Relaxed structures from a DFT study of ZrCp(NMe2)3 adsorbed on bare α-quartz SiO2(0001), closed by siloxane bridges

They can include metastable forms and reference structures, such as a clean host or a free molecule. Learned potentials proposed many of the starting structures, and made any amorphous part.

A slab (C11H37N3O77Si35Zr), relaxed in r2SCAN+rVV10 with the first 56 atoms held:
164
Lattice="12.8783 0 0 -6.4392 11.153 0 0 0 32" pbc="T T F"
O 4.898 0.035 5
H 0.004 0.703 5.009
O 0.299 1.628 5
H 8.283 2.296 5.009
O 8.578 3.221 5
H 3.683 3.89 5.009
O 3.978 4.815 5
H -0.916 5.483 5.009
O -0.621 6.408 5
H 7.363 7.076 5.009
O 7.658 8.001 5
H 2.764 8.669 5.009
O 3.058 9.595 5
H -1.836 10.263 5.009
H 6.634 0.006 5.192
H 2.035 1.599 5.192
H 10.314 3.192 5.192
H 5.714 4.786 5.192
H 1.115 6.379 5.192
H -3.485 7.972 5.192
H 4.794 9.565 5.192
O 7.541 0.274 5.441
O 2.942 1.867 5.441
O -1.658 3.46 5.441
O 6.621 5.053 5.441
O 2.022 6.647 5.441
O -2.578 8.24 5.441
O 5.701 9.833 5.441
Si 4.106 0.968 6.098
Si -0.493 2.562 6.098
Si 7.786 4.155 6.098
Si 3.187 5.748 6.098
Si -1.413 7.341 6.098
Si 6.866 8.935 6.098
Si 2.267 10.528 6.098
O 9.677 0.513 6.697
O 5.077 2.107 6.697
O 0.478 3.7 6.697
O 8.757 5.293 6.697
O 4.157 6.887 6.697
O -0.442 8.48 6.697
O -5.042 10.073 6.697
O -0.869 1.538 7.291
O 7.41 3.131 7.291
O 2.81 4.724 7.291
O -1.789 6.317 7.291
O 6.49 7.911 7.291
O 1.891 9.504 7.291
O -2.709 11.097 7.291
Si 10.744 0.739 7.89
Si 6.144 2.333 7.89
Si 1.545 3.926 7.89
Si -3.054 5.519 7.89
Si 5.224 7.113 7.89
Si 0.625 8.706 7.89
Si -3.974 10.299 7.89
O 6.543 0.88 8.457
O 1.949 2.476 8.46
O 10.229 4.066 8.45
O 5.622 5.66 8.457
O 1.024 7.252 8.453
O -3.575 8.847 8.461
O 4.711 10.442 8.458
O 10.153 1.574 9.133
O 5.558 3.168 9.136
O 0.945 4.758 9.13
O -3.641 6.354 9.136
O 4.634 7.95 9.134
O 0.032 9.539 9.133
O -4.562 11.136 9.134
Si 1.866 1.482 9.72
Si 10.144 3.076 9.712
Si 5.545 4.669 9.719
Si 0.938 6.258 9.712
Si -3.655 7.854 9.723
Si 4.625 9.451 9.721
Si 0.02 11.04 9.718
O 7.701 0.237 10.69
O 0.554 1.586 10.669
O 3.108 1.836 10.693
O 8.829 3.191 10.657
O -1.491 3.43 10.684
O 4.234 4.768 10.671
O 6.787 5.032 10.689
O -0.372 6.37 10.664
O 2.187 6.603 10.677
O 7.913 7.957 10.674
O -2.412 8.21 10.694
O 3.315 9.571 10.669
O 5.87 9.799 10.693
O -1.293 11.148 10.667
Si 7.835 0.314 12.305
Si 0.511 1.433 12.294
Si 3.235 1.911 12.308
Si 8.789 3.027 12.28
Si -1.365 3.507 12.298
Si 4.191 4.616 12.296
Si 6.915 5.1 12.304
Si -0.409 6.215 12.288
Si 2.322 6.689 12.289
Si 7.871 7.806 12.3
Si -2.283 8.287 12.31
Si 3.272 9.405 12.296
Si 5.994 9.877 12.308
Si -1.329 10.995 12.291
O 8.873 1.473 12.682
O 4.267 3.066 12.714
O -0.333 4.664 12.703
O 7.946 6.254 12.714
O 3.357 7.846 12.671
O -1.247 9.444 12.707
O -5.853 11.035 12.712
O 7.44 3.678 12.844
O 3.764 0.495 12.859
O 6.38 0.603 12.933
O -0.835 2.093 12.85
O 1.781 2.191 12.938
O 10.058 3.785 12.927
O 2.842 5.273 12.85
O 5.461 5.375 12.938
O -1.749 6.873 12.86
O 0.868 6.973 12.922
O 6.524 8.462 12.861
O -3.737 8.565 12.94
O 1.918 10.049 12.855
O 4.542 10.161 12.939
H 10.438 1.447 14.769
H 4.087 6.909 14.946
H 0.456 8.347 14.888
H 8.177 2.339 15.106
H -0.3 10.874 15.326
H 2.38 6.995 15.413
H 5.619 8.672 15.618
H 11.023 0.142 15.789
C 10.389 1.034 15.783
C 3.399 7.142 15.77
C 0.307 8.801 15.856
C 8.19 1.887 16.108
C -0.097 10.135 16.085
N 9.025 0.711 16.164
N 3.6 8.492 16.253
H 7.16 1.655 16.381
H 10.839 1.77 16.468
C 5.014 8.691 16.537
H 3.591 6.396 16.56
H 8.552 2.668 16.797
H 5.188 9.642 17.045
Zr 2.316 9.976 16.964
C 0.509 8.185 17.116
H 5.402 7.899 17.198
H 0.832 7.168 17.282
C -0.137 10.348 17.483
H 6.046 0.118 17.982
C 0.235 9.14 18.121
H 9.527 1.269 18.822
N 3.183 10.332 18.807
H 3.384 8.269 19.148
H 0.306 8.982 19.187
C 9.719 0.44 19.505
C 3.463 9.218 19.687
H 10.722 0.581 19.938
H 4.481 9.279 20.101
H 9.001 0.511 20.338
H 2.769 9.177 20.543

A slab (C11H37N3O77Si35Zr), relaxed in r2SCAN+rVV10 with the first 56 atoms held:
164
Lattice="12.8783 0 0 -6.4392 11.153 0 0 0 32" pbc="T T F"
O 4.898 0.035 5
H 0.004 0.703 5.009
O 0.299 1.628 5
H 8.283 2.296 5.009
O 8.578 3.221 5
H 3.683 3.89 5.009
O 3.978 4.815 5
H -0.916 5.483 5.009
O -0.621 6.408 5
H 7.363 7.076 5.009
O 7.658 8.001 5
H 2.764 8.669 5.009
O 3.058 9.595 5
H -1.836 10.263 5.009
H 6.634 0.006 5.192
H 2.035 1.599 5.192
H 10.314 3.192 5.192
H 5.714 4.786 5.192
H 1.115 6.379 5.192
H -3.485 7.972 5.192
H 4.794 9.565 5.192
O 7.541 0.274 5.441
O 2.942 1.867 5.441
O -1.658 3.46 5.441
O 6.621 5.053 5.441
O 2.022 6.647 5.441
O -2.578 8.24 5.441
O 5.701 9.833 5.441
Si 4.106 0.968 6.098
Si -0.493 2.562 6.098
Si 7.786 4.155 6.098
Si 3.187 5.748 6.098
Si -1.413 7.341 6.098
Si 6.866 8.935 6.098
Si 2.267 10.528 6.098
O 9.677 0.513 6.697
O 5.077 2.107 6.697
O 0.478 3.7 6.697
O 8.757 5.293 6.697
O 4.157 6.887 6.697
O -0.442 8.48 6.697
O -5.042 10.073 6.697
O -0.869 1.538 7.291
O 7.41 3.131 7.291
O 2.81 4.724 7.291
O -1.789 6.317 7.291
O 6.49 7.911 7.291
O 1.891 9.504 7.291
O -2.709 11.097 7.291
Si 10.744 0.739 7.89
Si 6.144 2.333 7.89
Si 1.545 3.926 7.89
Si -3.054 5.519 7.89
Si 5.224 7.113 7.89
Si 0.625 8.706 7.89
Si -3.974 10.299 7.89
O 4.712 10.439 8.449
O 6.537 0.878 8.453
O 1.945 2.474 8.46
O 10.221 4.065 8.457
O 5.621 5.66 8.459
O 1.027 7.254 8.456
O -3.575 8.846 8.456
O 10.153 1.571 9.135
O 5.554 3.167 9.135
O 0.949 4.761 9.131
O -3.643 6.354 9.135
O 4.637 7.948 9.135
O 0.038 9.541 9.136
O -4.563 11.134 9.135
Si 1.863 1.481 9.721
Si 10.14 3.072 9.718
Si 5.54 4.667 9.721
Si 0.94 6.26 9.716
Si -3.658 7.855 9.718
Si 4.626 9.45 9.712
Si 0.02 11.042 9.718
O 7.702 0.261 10.683
O 0.551 1.584 10.672
O 3.105 1.837 10.693
O 8.83 3.178 10.671
O -1.493 3.427 10.686
O 4.229 4.77 10.672
O 6.786 5.021 10.689
O -0.374 6.374 10.662
O 2.185 6.604 10.688
O 7.907 7.959 10.666
O -2.416 8.213 10.69
O 3.309 9.56 10.653
O 5.865 9.809 10.687
O -1.292 11.14 10.67
Si 7.828 0.325 12.299
Si 0.507 1.435 12.297
Si 3.231 1.91 12.309
Si 8.79 3.026 12.296
Si -1.365 3.508 12.3
Si 4.185 4.618 12.297
Si 6.912 5.096 12.305
Si -0.412 6.22 12.287
Si 2.312 6.691 12.303
Si 7.863 7.807 12.291
Si -2.291 8.286 12.305
Si 3.263 9.4 12.276
Si 5.986 9.883 12.302
Si -1.333 10.993 12.296
O 8.866 1.473 12.711
O 4.261 3.067 12.714
O -0.33 4.665 12.693
O 7.939 6.257 12.709
O 3.347 7.85 12.689
O -1.257 9.44 12.713
O -5.862 11.037 12.715
O 6.515 8.465 12.848
O 1.91 10.05 12.825
O 3.757 0.492 12.856
O 6.376 0.603 12.931
O -0.839 2.094 12.857
O 1.778 2.191 12.939
O 7.443 3.682 12.857
O 10.061 3.788 12.933
O 2.84 5.277 12.862
O 5.458 5.373 12.934
O -1.76 6.87 12.854
O 0.857 6.986 12.923
O -3.745 8.565 12.935
O 4.528 10.161 12.927
H 5.054 7.355 14.672
H 0.476 9.165 14.798
H 0.19 5.411 15.216
H 2.634 10.684 15.306
H 4.012 6.23 15.548
H 5.393 9.625 15.545
H -0.418 7.039 15.561
C 4.746 7.029 15.672
C 0.747 9.581 15.756
C 0.043 6.159 16.009
C 1.882 10.382 16.02
H 5.634 6.599 16.163
H 2.195 4.602 16.313
N 4.194 8.125 16.445
C 5.136 9.218 16.536
N 1.295 6.492 16.643
H -0.672 5.722 16.725
H 6.077 8.899 17.008
C 0.044 9.407 16.975
C 1.946 5.288 17.138
H -0.863 8.836 17.108
H 4.733 10.038 17.137
Zr 2.304 8.183 17.267
C 1.891 10.683 17.402
H 2.877 5.528 17.662
H 1.305 4.74 17.845
H 9.072 0.119 17.923
C 0.749 10.086 17.99
H 0.478 10.133 19.034
H 4.793 8.098 19.237
N 2.721 7.802 19.261
H 0.689 7.428 19.645
C 3.984 7.925 19.949
C 1.636 7.548 20.181
H 4.224 7.011 20.514
H 3.984 8.755 20.674
H 1.804 6.624 20.756
H 1.505 8.363 20.912
